Task: estimate the PBEsol result for a neutral As-on-P antisite in Al5P2AsSb2 (Imm2) (70-atom cell).
Answer: theoretical largest energy gap near the Fermi level 0.638 eV and theoretical energy gap between occupied and unoccupied states 0.638 eV